DFT results

[r2SCAN] CoPtGeAs [P3m1]: average QTAIM charge of Co = 0.07 e, average QTAIM charge of Pt = -0.56 e, average QTAIM charge of Ge = 0.47 e, average QTAIM charge of As = 0.01 e